LDA run on inverse Heusler Fe2CoSi, (001) in-plane biaxial strain of +3% finished: volume = 10.5 Å³/atom
PBEsol run on ordered Ta1.5Nb0.5Mo in I4/mmm, ordered I4/mmm structure with 56% unlike-atom pairs finished: volume = 16.7 Å³/atom